Simulation summary

a-InGaZnO4 at a low density of 4.75 g/cm³, In atom (neighbours O at 2.08, 2.12, 2.25 and 2.32 Å; nearest metal Ga at 2.95 Å; 1.89 Å from the defect) with the most spin in its sphere at an O vacancy (charge +1; the missing O was bonded to 1 In and 2 Zn; nearest metals In at 1.9 Å, Zn at 2.4 Å, Zn at 2.7 Å, Ga at 3.2 Å and Ga at 3.4 Å)
functional: HSE06 on r²SCAN geometries
remark: a learned potential made the glass; this form is never the stable one in HSE06
s contribution to the local spin moment in the PAW sphere: 0.174 electrons
p-electron spin moment of the atom within its PAW sphere: 0.082 electrons
d contribution to the atomic spin moment inside the PAW sphere: 0.007 electrons

non-crystalline In–Ga–Zn oxide with [In]:[Ga]:[Zn] = 1:3:6, In atom (neighbours O at 2.08, 2.10, 2.19, 2.23, 2.25 and 2.30 Å; nearest metal Ga at 3.02 Å; 5.0 Å from the defect) at an O vacancy (charge +1; the missing O was bonded to 1 Ga and 2 Zn; nearest metals Zn at 1.7 Å, Ga at 1.7 Å, Zn at 2.3 Å, Zn at 2.6 Å and Ga at 3.3 Å)
functional: HSE06 on r²SCAN geometries
remark: a learned potential made the glass; this form is never the stable one in HSE06
s contribution to the local spin moment in the PAW sphere: 0.001 electrons
p-electron spin moment of the atom within its PAW sphere: 0.001 electrons
d contribution to the atomic spin moment inside the PAW sphere: 0.000 electrons

non-crystalline In–Ga–Zn oxide with [In]:[Ga]:[Zn] = 1:1:2, Ga atom (neighbours O at 1.81, 1.83 and 1.89 Å; nearest metal Zn at 2.72 Å; 2.3 Å from the defect) with the most spin in its sphere at an O vacancy (charge +1; the missing O was bonded to 1 In, 1 Ga and 2 Zn; nearest metals Zn at 2.2 Å, Ga at 2.3 Å, In at 2.5 Å, Zn at 2.7 Å and Zn at 2.9 Å)
functional: LAK on r²SCAN geometries
remark: a learned potential made the glass; this form is never the stable one in HSE06
s contribution to the local spin moment in the PAW sphere: 0.086 electrons
p-electron spin moment of the atom within its PAW sphere: 0.096 electrons
d contribution to the atomic spin moment inside the PAW sphere: 0.009 electrons